DFT results

[rVV10] Lu2PbI2 (R-3m, #166), ε_biax = -2.25% in the (0001) plane (remark: without LO-TO splitting): highest Γ-point phonon frequency = 139 cm^-1
[LDA] W2OF8 (C2/m, #12), under biaxial strain of +3.6% in the (001) plane, other dimensions fixed: density of states within about 0.4 eV of the Fermi energy = 0.491 states/eV per atom, total energy per atom referenced to zero strain = 5.204 meV per atom, mean in-plane stress σ∥ (positive = tensile) = 1.448 GPa